DFT results

Q: What does r²SCAN give for oxygen at the Σ7 (321)[1̄11] symmetric tilt grain boundary in fcc iridium (on the most open Ir site of the GB, 1 solute/0.83 nm²) (remark: this method missed its lab check)?
A: The ΔE_seg (bulk Ir substitutional reference, negative = exothermic segregation) is -1.12 eV.